{"formula": "antipolar orthorhombic (Pbca) HfO2", "case": "clamped to the polar phase's (101) plane at 0% biaxial strain, in its own lowest orientation", "xc": "DFT-LDA", "remark": "not checked against measurements", "shortest lattice parameter of the pseudocubic cell [Å]": 4.977, "b_pc (a_pc ≤ b_pc ≤ c_pc) [Å]": 4.997, "longest pseudocubic lattice parameter [Å]": 5.170}
{"formula": "InGaZnO4", "sg": "#10", "case": "Rh_Ga center, ordered-cation model, ground-state structure for each q", "xc": "HSE06 hybrid DFT", "remark": "the supercell may bias an open shell's anisotropy; not checked against measurements", "CTL (+2/+1) referenced to the valence band edge, cell volume changed hydrostatically by -1.5% [eV]": 0.566, "CTL (+2/+1) referenced to the valence band edge, cell volume changed hydrostatically by +1.5% [eV]": 0.665, "(+2/+1) charge transition level above the VBM at -2% biaxial strain in the (001) plane [eV]": 0.677, "(+2/+1) charge transition level above the VBM at +2% biaxial strain in the (001) plane [eV]": 0.598, "CTL (+2/+1) referenced to the valence band edge at -1% strain, uniaxial loading along [100] [eV]": 0.576, "CTL (+2/+1) referenced to the valence band edge at +1% strain, uniaxial loading along [100] [eV]": 0.658}
{"formula": "aqueous [Ti(SO4)2(H2O)4]", "case": "pentagonal bipyramidal, singlet, ligand bound by 3 sulfuryl O; ligand, in any protonation state: sulfate", "xc": "B3LYP-D4/C-PCM with no outer waters", "O–H distance for the bond involving the most positive hydrogen atom [Å]": 0.973, "zero-point vibrational energy [kJ mol⁻¹]": 361.2, "coordination number of the Ti center": 7}
{"formula": "HBr adsorbed on fluorinated α-Al2O3(0001), with 15.3 bridging F per nm²", "case": "coverage 0.73 per nm², intact", "xc": "RPA@PBEsol//r2SCAN+rVV10", "remark": "not checked against measurements", "ΔE_ads (negative means binding) [eV]": -0.10}
{"formula": "W + Bi system (two neutral atoms in free space)", "case": "zero of energy at infinitely separated atoms, lowest electronic state obtained", "xc": "scalar-relativistic MP2", "remark": "not checked against measurements; lacks spin-orbit coupling, which matters here", "E_int at R = 2.2 Å [eV]": -0.618, "E_int at R = 2.4 Å [eV]": -1.723}
{"formula": "missing O atom near the interface of amorphous ZrO2 with amorphous Al2O3", "case": "distance to interface 2 = 4.1 Å, in a-ZrO2, Zr coordination number 3", "xc": "r2SCAN meta-GGA", "remark": "one site in one model; not converged with the cell's size; a lower structure may be missing; the same calculation in HSE06 missed its lab check", "U_eff = E(q+1) + E(q−1) − 2E(q) at q = +1 [eV]": 0.05}
{"formula": "Au_1 on W(110)", "case": "unreacted on the surface", "xc": "r2SCAN+rVV10", "remark": "this method missed its lab check", "binding energy relative to the free atom (positive = bound) [eV]": 4.21}
{"formula": "bcc Mo asymmetric Σ75 (3 -4 0)/(2 -11 10) GB, 52.2° misorientation, with interstitial C", "case": "site ranked 57 of 140 by stability with a machine-learned interatomic potential (1 = most stable), 0.67 solute atoms/nm²", "xc": "RPBE", "remark": "not checked against measurements", "segregation energy E_seg, referenced to the lowest-energy site in bulk Mo (negative means segregation is favorable) [eV]": -1.05}
{"formula": "Ru/o-Hf0.5Zr0.5O2/Ru stack in short circuit ((111)-oriented Pca2_1 film, (0001)-oriented metal)", "case": "6 cation planes thick, ordered alloy, hcp Ru strained to fit the film, abrupt single-domain model, polarization counted from cubic fluorite, with 1/2 O removed and 1/2 F added for each outermost cation at its top interface", "xc": "r2SCAN+rVV10", "remark": "not checked against measurements", "Δ[(φ_n,top + φ_n,bottom)/2] between polarization states (up − down) [eV]": 0.01, "energy per unit area for upward polarization relative to downward [J m-2]": -0.08, "top-electrode voltage that equalises the energies of the two polarisation states (to first order) [V]": 0.12}
{"formula": "gaseous InMe2(CH2tBu)", "case": "name: dimethyl(neopentyl)indium", "xc": "ωB97M-V without VV10//ωB97X-D3(BJ)", "remark": "not checked against measurements", "static electronic polarizability (α_xx + α_yy + α_zz)/3 [Å³]": 18.9}
{"formula": "amorphous In-Ga-Zn oxide (In:Ga:Zn = 1:2:1)", "case": "In atom (neighbours O at 2.09, 2.14, 2.16, 2.18, 2.21 and 2.31 Å; nearest metal In at 3.16 Å; 4.62 Å from the defect) at an O vacancy (charge +1; the missing O was bonded to 1 In, 2 Ga and 1 Zn; nearest metals Ga at 1.8 Å, In at 1.9 Å, Ga at 2.5 Å, Zn at 2.6 Å and Ga at 3.8 Å)", "xc": "LAK on r2SCAN geometries", "remark": "a learned potential made the glass; this form is never the stable one in HSE06", "s-orbital spin population in the atom's PAW sphere [electrons]": 0.002, "spin-up minus spin-down p occupancy of the atom's PAW sphere [electrons]": 0.002, "d-projected spin population within the atomic PAW sphere [electrons]": 0.001}
{"formula": "zinc-blende GaAs", "case": "Cr_Ga center, defect charge -1, spin moment 4 μ_B, concentration 1·10²⁰ cm⁻³, RTA solution at T = 300 K, neglecting scattering by free electrons and holes", "xc": "HSE06 (partly with r2SCAN force constants) + T-matrix and Boltzmann transport", "remark": "the same calculation in r2SCAN missed its lab check on dopants that give free carriers; the defect's scattering is probably a little low; leaves out scattering by the defect's spin or reorientation; rough, as its electronic state depends on the k-points", "frequency below which phonons contribute 50% of κ_L [THz]": 2.7, "mean free path below which phonons carry 50% of the heat [nm]": 68}
{"formula": "an isolated pair of neutral Ba and Ir atoms", "case": "lowest electronic state found, relative to the separate atoms", "xc": "scalar-relativistic Hartree-Fock", "remark": "not checked against measurements; lacks spin-orbit coupling, which matters here", "E_int at R = 1.2 Å [eV]": 135.2, "E_int at R = 1.3 Å [eV]": 85.22, "E_int at R = 1.4 Å [eV]": 53.57, "E_int at R = 1.5 Å [eV]": 33.36, "E_int at R = 1.6 Å [eV]": 20.43, "E_int at R = 1.8 Å [eV]": 7.153}
{"formula": "lutetium and tantalum co-doped o-Hf0.5Zr0.5O2 (Pbcn), dopant contents 3.12% Lu and 3.12% Ta of cation sites", "case": "zero external stress, random alloy modelled by one Hf15Zr15LuTaO64 SQS", "xc": "HSE06 on r2SCAN+rVV10 geometries", "remark": "not checked against measurements", "shift of the highest occupied level from its position in the polar Pca2_1 phase, using anion alignment [eV]": -0.38, "conduction band edge relative to that of the polar Pca21 phase, with levels aligned at the anions [eV]": 0.17}
{"formula": "gas-phase ion-pair formation e⁻ + AlH(NEtMe2) → Al(NEtMe2)⁺ + H⁻ + e⁻", "xc": "ωB97M-V//ωB97X-D3(BJ)", "remark": "not checked against measurements", "minimum energy thermochemically required for the reaction at 0 K [eV]": 6.81}
{"formula": "single adatom of Mo on Cu(100) with one quarter of its top-layer sites taken by Mn", "xc": "RPBE", "remark": "the same calculation in r2SCAN+rVV10 missed its lab check on metal adatoms; functionals disagree on its spin; the added element's arrangement is assumed", "adatom binding energy relative to the free atom (negative = bound) [eV]": -2.806}
{"formula": "gaseous MoBr4", "xc": "PBE0-D3(BJ)", "electric dipole moment [D]": 0.00, "HOMO energy [eV]": -7.07, "calculated HOMO-LUMO gap [eV]": 3.52, "zero-point energy (ZPE) [kJ mol⁻¹]": 9.1, "standard absolute entropy, 298 K [J/(mol K)]": 406}
{"formula": "gas-phase ion-pair formation e⁻ + RhMeCl → RhMe⁺ + Cl⁻ + e⁻", "xc": "B2GP-PLYP-D3(BJ)//ωB97X-D3(BJ)", "remark": "not checked against measurements; spin-contaminated", "minimum energy thermochemically required for the reaction at 0 K [eV]": 7.79}
{"formula": "hcp Ru(0001) / 7 atomic planes of bcc Ta(110) / hcp Ru(0001) junction", "case": "films in order from the bottom, supercell of 11/9/11 surface cells, strained ≤ 0.1% to match, close-packed rows of each film at 5° then 5° to those of the film below", "xc": "r2SCAN meta-GGA", "remark": "an idealized interface", "d_interlayer (bottom Ru/Ta) [Å]": 2.28, "shortest Ru–Ta bond length between the bottom Ru and the Ta film [Å]": 2.57}
{"formula": "dissociation of Al(SiH3)Cl2⁺ into AlCl2 and SiH3⁺ in the gas phase", "xc": "ωB97M-V//ωB97X-D3(BJ)", "remark": "not checked against measurements", "D(0 K) [eV]": 1.51}
{"formula": "(0001) face of ruthenium with 25% of its hcp hollows filled by oxygen in a 2×2 superstructure", "case": "surface Ru atom (bonded to O and 9 Ru, and to O of the adsorbate; 1.1 Å below the adsorbate-free surface's top heavy atom; one of 2 alike) beside intact adsorbed HCHO, adsorbed at a surface density of 0.99 × 10¹⁴ per cm²", "xc": "PBEsol ΔSCF on r2SCAN+rVV10 geometries", "Ru 3d5/2 core-level binding energy (CLBE, Fermi-level reference, aligned to one measured peak) [eV]": 280.27, "Ru 3d5/2 CLS relative to the substrate component [eV]": 0.28}
{"formula": "wurtzite AlN co-doped with 12.5% Mg and 12.5% Hf on the cation sublattice, with the dopants filling adjacent basal planes one after another", "case": "Al36Mg6Hf6N48 periodic cell, no epitaxial constraint, relaxed lattice", "xc": "r2SCAN meta-GGA", "remark": "not checked against measurements", "lattice constant a [Å]": 3.181, "lattice parameter c [Å]": 5.132}
{"formula": "gas-phase reaction GeCl3(NHEt) → GeHCl3 + HN=CHMe", "xc": "r2SCAN-D4//PBE0-D3(BJ)", "remark": "not checked against measurements", "Δ‡H at 298 K (one step) [kJ mol⁻¹]": 260.9}
{"formula": "amorphous SiO2 surface bearing 4.1 OH groups per nm²", "case": "reaction O-H* + HfI4 → O-HfI3* + HI, 10 Pa gas pressure, 1.45 nm² cell", "xc": "transition-state theory on optB88-vdW//r2SCAN+rVV10", "remark": "r2SCAN+rVV10 missed its lab check on sticking probabilities; one patch of a glass that a learned potential made; the adsorbed and transition states count from slightly different forms of the surface; the slab has a lower form", "Arrhenius activation energy of the reaction from the adsorbed state at 250 °C [eV]": 0.36, "log10[k(250 °C)/s⁻¹] for the adsorbed precursor state reacting": 10.3}